Relaxed structures from a DFT study of the aqueous equilibrium [Mn(H2O)6]³⁺ + C2H4NO2⁻ ⇌ [Mn(C2H5NO2)(OH)(H2O)4]²⁺ + H2O; ligand, in any protonation state: glycinate

They can include metastable forms and fragments. Learned potentials proposed many of the starting structures.

A dissolved species (2 C, 14 H, 1 Mn, 1 N and 7 O atoms, charge +2, quintet), relaxed in B3LYP-D4 in a continuum of water:
25
pbc="F F F"
Mn 0.302 -0.272 1.4
N -0.065 0.987 -2.915
C -1.234 0.132 -2.589
C -1.231 -0.326 -1.141
O -2.174 -1.019 -0.741
O -0.222 0.056 -0.441
H -0.047 1.843 -2.345
H -0.09 1.272 -3.904
H -2.151 0.701 -2.789
H -1.216 -0.749 -3.245
O -1.489 -1.271 1.787
O 2.091 0.767 0.965
O 0.817 -0.549 3.104
O -0.699 1.593 1.889
O 1.214 -2.103 0.694
H 0.825 0.495 -2.755
H -1.376 -2.173 2.132
H -1.941 -1.349 0.9
H 2.088 1.229 0.109
H 2.371 1.426 1.624
H 1.772 -0.45 3.256
H -0.418 1.992 2.729
H -0.629 2.298 1.224
H 1.921 -2.459 1.257
H 1.583 -2.069 -0.205

A dissolved species (2 C, 12 H, 1 Mn, 1 N and 6 O atoms, charge +2, quintet), relaxed in B3LYP-D4 in a continuum of water:
22
pbc="F F F"
Mn 0.298 -0.304 -0.155
N -1.168 0.426 1.044
C -1.673 1.722 0.541
C -1.219 1.915 -0.894
O -0.308 1.044 -1.296
O -1.627 2.805 -1.617
H -1.911 -0.282 1.064
H -0.804 0.506 2
H -1.249 2.541 1.141
H -2.768 1.777 0.605
O 0.763 -1.683 1.228
O 1.797 0.992 0.81
O 1.723 -0.874 -1.487
O -1.028 -1.826 -1.032
H 1.643 -1.774 -1.851
H -1.347 -1.638 -1.931
H 0.667 -2.621 0.98
H 2.635 0.598 1.103
H 2.04 1.793 0.316
H 2.648 -0.768 -1.203
H 1.624 -1.598 1.676
H -0.736 -2.752 -1.044

A dissolved species (2 C, 14 H, 1 Mn, 1 N and 7 O atoms, charge +2, quintet), relaxed in B3LYP-D4 in a continuum of water:
25
pbc="F F F"
Mn -0.507 -1.388 0.113
N 1.64 2.578 -0.105
C 0.272 2.77 -0.648
C -0.533 1.482 -0.662
O -1.678 1.51 -1.13
O 0.058 0.453 -0.168
H 1.621 2.216 0.859
H 2.187 1.913 -0.669
H -0.248 3.512 -0.028
H 0.353 3.16 -1.672
O 0.528 -1.861 -1.714
O 1.314 -1.752 1.161
O -1.034 -3.093 0.369
O -2.285 -1.035 -0.916
O -1.353 -0.734 1.987
H 2.154 3.47 -0.093
H 0.824 -2.781 -1.811
H 1.296 -1.306 -1.934
H 1.444 -1.19 1.944
H 2.119 -1.645 0.625
H -0.402 -3.601 0.905
H -3.09 -1.277 -0.428
H -2.314 -0.048 -1.069
H -1.415 -1.403 2.689
H -0.95 0.05 2.395

A dissolved species (2 C, 14 H, 1 Mn, 1 N and 7 O atoms, charge +2, quintet), relaxed in B3LYP-D4 in a continuum of water:
25
pbc="F F F"
Mn 0.439 1.203 0.703
N -0.623 -2.856 -0.926
C -1.185 -1.84 -1.85
C -0.872 -0.42 -1.407
O -0.204 -0.32 -0.313
O -1.272 0.519 -2.106
H -0.859 -3.806 -1.246
H 0.403 -2.793 -0.866
H -2.275 -1.972 -1.894
H -0.77 -2.009 -2.852
O -0.426 2.543 -0.648
O 2.236 1.102 -0.501
O 1.281 -0.195 2.046
O 1.046 2.589 1.68
O -1.455 1.142 1.757
H -0.992 -2.75 0.03
H -0.803 1.971 -1.374
H 0.202 3.157 -1.064
H 2.488 0.211 -0.798
H 3.033 1.482 -0.096
H 0.984 -1.111 1.912
H 1.163 -0.011 2.994
H 1.753 2.357 2.306
H -1.847 0.261 1.873
H -1.446 1.548 2.64

A dissolved species (2 C, 12 H, 1 Mn, 1 N and 6 O atoms, charge +2, quintet), relaxed in B3LYP-D4 in a continuum of water:
22
pbc="F F F"
Mn 0.214 -0.382 0.125
N -0.729 1.4 0.351
C -1.048 1.997 -0.965
C -0.214 1.32 -2.038
O -0.124 1.729 -3.181
O 0.392 0.215 -1.636
H -0.098 2.007 0.888
H -1.572 1.267 0.919
H -2.107 1.818 -1.202
H -0.87 3.081 -0.968
O 2.158 0.454 0.733
O 1.17 -2.125 -0.277
O -1.688 -1.405 -0.304
O -0.12 -0.824 2.051
H 2.678 -0.026 1.398
H 2.774 0.655 0.009
H 1.992 -2.3 0.215
H 0.637 -2.939 -0.235
H -1.797 -1.764 -1.2
H -1.987 -2.103 0.301
H 0.369 -0.311 2.719
H -0.029 -1.763 2.297

A dissolved species (2 C, 12 H, 1 Mn, 1 N and 6 O atoms, charge +2, quintet), relaxed in B3LYP-D4 in a continuum of water:
22
pbc="F F F"
Mn 0.948 0.465 1.074
N -2.025 -0.929 -2.189
C -0.635 -1.449 -2.194
C 0.197 -0.889 -1.062
O -0.372 -0.034 -0.273
O 1.37 -1.244 -0.907
H -2.521 -1.166 -1.319
H -2.563 -1.33 -2.97
H -0.669 -2.544 -2.11
H -0.165 -1.185 -3.151
O 1.733 1.785 -0.229
O -0.473 1.806 1.962
O 0.476 -1.221 2.094
O 2.263 0.745 2.269
H 1.129 2.176 -0.885
H 0.684 -1.221 3.045
H 2.621 1.648 2.309
H -0.395 1.934 2.922
H 2.287 2.509 0.114
H -1.412 1.619 1.792
H -2.053 0.096 -2.288
H -0.427 -1.57 1.997

A dissolved species (2 C, 14 H, 1 Mn, 1 N and 7 O atoms, charge +2, quintet), relaxed in B3LYP-D4 in a continuum of water:
25
pbc="F F F"
Mn 1.177 -0.35 -0.777
N -2.727 0.085 1.427
C -1.799 1.122 1.942
C -0.447 1.085 1.251
O 0.406 1.92 1.577
O -0.304 0.161 0.368
H -3.627 0.123 1.926
H -2.345 -0.864 1.547
H -2.257 2.109 1.793
H -1.657 0.96 3.02
O -0.075 -1.919 -1.439
O 0.364 0.996 -2.262
O 2.537 -0.858 -1.845
O 1.858 -1.593 0.861
O 2.378 1.185 -0.006
H 1.159 -2.047 1.361
H 1.791 1.667 0.643
H 0.599 0.792 -3.182
H 2.283 -1.426 -2.592
H -1.028 -1.727 -1.395
H -2.923 0.21 0.424
H -0.602 1.101 -2.251
H 2.49 -2.285 0.601
H 2.665 1.836 -0.667
H 0.083 -2.284 -2.327

A dissolved species with 12 outer waters (2 C, 38 H, 1 Mn, 1 N and 19 O atoms, charge +2, quintet), relaxed in B3LYP-D4 in a continuum of water:
61
pbc="F F F"
Mn -0.987 -0.785 1.006
N -1.368 1.776 -2.541
C -2.257 0.624 -2.821
C -2.283 -0.357 -1.659
O -3.132 -1.257 -1.639
O -1.381 -0.147 -0.773
H -1.652 2.272 -1.663
H -1.396 2.448 -3.316
H -3.274 0.991 -3.012
H -1.898 0.104 -3.72
O -2.968 -1.886 0.994
O 0.97 0.32 0.717
O -0.572 -1.258 2.726
O -1.95 0.853 1.696
O -0.136 -2.43 0.237
H -0.38 1.475 -2.41
H -2.863 -2.823 1.222
H -3.198 -1.867 0.032
H 1.051 0.68 -0.194
H 1.115 1.074 1.343
H 0.148 -1.917 2.785
H -1.601 1.159 2.574
H -1.969 1.637 1.073
H 0.491 -2.863 0.879
H 0.385 -2.247 -0.608
O 1.245 2.321 2.529
H 2.099 2.425 2.975
H 0.611 1.979 3.211
O 1.288 0.812 -2.054
H 2.189 1.14 -2.193
H 1.35 -0.182 -2.031
O 0.007 -2.267 -4.295
H 0.236 -1.37 -4.642
H 0.393 -2.891 -4.928
O 3.209 -1.349 1.082
H 2.459 -0.74 0.894
H 3.45 -1.744 0.217
O 0.762 0.304 -4.944
H 0.97 0.606 -4.038
H 0.045 0.886 -5.239
O 1.528 -3.132 2.189
H 2.279 -2.568 1.861
H 1.894 -4.003 2.399
O -0.644 1.126 4.016
H -1.031 1.196 4.921
H -0.519 0.168 3.812
O -1.949 2.903 -0.011
H -2.684 3.527 0.087
H -1.122 3.413 0.219
O -1.747 1.316 6.527
H -1.23 1.855 7.147
H -2.625 1.729 6.521
O 1.24 -1.87 -1.917
H 0.85 -2.151 -2.784
H 2.151 -2.235 -1.855
O 0.341 4.122 0.667
H 0.713 3.523 1.359
H 0.978 4.09 -0.063
O 3.817 -2.642 -1.37
H 4.022 -3.585 -1.27
H 4.528 -2.288 -1.929

A dissolved species with 12 outer waters (2 C, 36 H, 1 Mn, 1 N and 18 O atoms, charge +2, quintet), relaxed in B3LYP-D4 in a continuum of water:
58
pbc="F F F"
Mn -0.697 -0.373 0.15
N -2.159 0.054 1.469
C -2.613 1.449 1.314
C -2.208 1.977 -0.05
O -1.403 1.193 -0.72
O -2.577 3.067 -0.476
H -2.939 -0.6 1.29
H -1.78 -0.122 2.42
H -2.133 2.085 2.071
H -3.702 1.535 1.438
O -0.274 -2.016 1.147
O 0.591 0.977 1.334
O 0.741 -0.59 -1.157
O -2.008 -1.705 -1.147
H 0.799 -1.338 -1.816
H -1.944 -1.485 -2.113
H -0.129 -2.806 0.557
H 1.466 0.612 1.607
H 0.819 1.78 0.805
H 1.609 -0.091 -1.092
H 0.443 -1.973 1.856
H -1.678 -2.626 -1.078
O -0.296 -3.889 -0.734
H 0.175 -3.631 -1.559
H -0.265 -4.856 -0.677
O -0.663 1.398 -3.396
H 0.301 1.295 -3.407
H -0.901 1.384 -2.442
O 3.14 0.007 1.786
H 3.679 0.657 2.299
H 3.286 0.209 0.837
O -0.403 4.092 -1.964
H -0.369 3.516 -2.748
H -1.231 3.814 -1.514
O 0.664 -2.552 -2.925
H 1.388 -2.684 -3.556
H -0.094 -2.177 -3.435
O -1.53 -1.165 -3.76
H -2.176 -1.276 -4.474
H -1.257 -0.212 -3.766
O -0.821 -0.329 4.021
H -1.26 -0.879 4.687
H -0.003 -0.819 3.79
O -4.371 -1.502 0.294
H -3.646 -1.682 -0.345
H -4.643 -2.374 0.617
O 2.927 0.839 -0.881
H 3.54 0.916 -1.628
H 2.512 1.73 -0.76
O 1.451 3.044 -0.253
H 1.884 3.791 0.187
H 0.799 3.444 -0.888
O 1.474 -1.714 3.044
H 1.89 -2.492 3.444
H 2.198 -1.174 2.641
O 4.586 1.77 3.318
H 4.282 2.689 3.246
H 5.529 1.809 3.093
